Computed values

PBEsol run on TeSe2 (space group R-3m) (remark: doubtful: the gap is so narrow that the bands may be crossed or inverted) finished: theoretical bandgap energy = 0.1 eV
SCAN run on AgSbF4 (space group P4/mmm) finished: theoretical bandgap energy = 2.1 eV
HSE06 run on NbMo4 (space group I4/m), (100) surface, 3.5 Å film finished: theoretical bandgap energy = 0.0 eV
OFR2 run on Ti4AuGaC2 (space group P-6m2) finished: theoretical bandgap energy = 0.0 eV
HSE06 run on MgC2 (space group P42/mnm), (110) surface, 8.3 Å film finished: theoretical bandgap energy = 4.0 eV
HSE06 run on Y2Au2Pb, (100) surface slab, ca. 8 Å thick, outermost gold exchanged for silver finished: theoretical bandgap energy = 0.0 eV
HSE12s run on PtRhNiAl3 (space group I4/mmm) finished: theoretical bandgap energy = 0.0 eV
LDA run on SrBeAsH (space group P3m1), (11-20) surface plane, 4.0 Å thick finished: theoretical bandgap energy = 1.5 eV
r2SCAN run on GaN, (110) surface slab, ca. 8 Å thick, outermost gallium exchanged for aluminum finished: theoretical bandgap energy = 0.3 eV
HSE03 run on Ti2VSn (space group P4/mmm), (110) surface plane, 9.3 Å thick finished: theoretical bandgap energy = 0.0 eV
HSE06 run on Ca3Ni2O6 (space group I4/mmm) finished: theoretical bandgap energy = 0.0 eV
SCAN+rVV10 run on HgS (space group Pmmn), (100) surface plane, 6.3 Å thick finished: theoretical bandgap energy = 1.0 eV; vs expt.: bulk HgS (red, P3121): band gap = 2.07 eV
HSE06 run on Hf2NbCN2 (space group I4mm), (100) surface plane, 9.5 Å thick finished: theoretical bandgap energy = 0.0 eV
PBEsol run on CaPdIn6 (space group P4/mmm) finished: theoretical bandgap energy = 0.0 eV
WC run on Ta3Nb4 (space group I4/mmm), (110) surface, 11.6 Å film finished: theoretical bandgap energy = 0.0 eV
PBE0 run on Zn4Sn2SiGeN8 (space group Pm) finished: theoretical bandgap energy = 3.0 eV
HSE06 run on TaN (space group I4_1md), (110) surface plane, 9.2 Å thick finished: theoretical bandgap energy = 0.8 eV; vs expt.: bulk TaN (ε, hexagonal B35): band gap = 0 eV (a metal, no gap)
r2SCAN run on Y4SeS2 (space group R-3m), (11-20) surface plane, 5.8 Å thick finished: theoretical bandgap energy = 0.0 eV
N12-SX run on Ge2Si3 (space group C2/c), (100) surface plane, slab thickness 8.7 Å, H-passivated finished: theoretical bandgap energy = 2.4 eV
HSE06 run on Pt7Ag4 (space group C2/m), (001) surface plane, 13.4 Å thick finished: theoretical bandgap energy = 0.0 eV
HSE06 run on AuAgS4 (space group P2/c) (remark: doubtful: two programs disagree under PBEsol) finished: theoretical bandgap energy = 1.2 eV
LDA run on YNiCuSi2 (space group I-4m2), (100) surface plane, 7.9 Å thick finished: theoretical bandgap energy = 0.0 eV
r2SCAN run on Ti2Co2Cu (space group P4/mbm) finished: theoretical bandgap energy = 0.0 eV
r2SCAN run on BaMgAu (space group P4/nmm) finished: theoretical bandgap energy = 0.0 eV